Crystal & Symmetry & Method & Net magnetic moment [μB per atom] \\
\hline
nickel metasilicate & R-3 & HSEsol & 0.4 \\
Hf$_{2}$Zr$_{2}$VMoNi$_{2}$ & I4mm & LDA & 0.0 \\